DFT results

compound, symmetry, system, method, work function [eV]
Mo3Si4Tb2, P21/c, "(0 1 0) facet, t_film = 3.4 Å", PBEsol, 3.4
Sc4Ir3Ag, R-3m, "(11-20) surface, 9.1 Å film", PBEsol, 3.9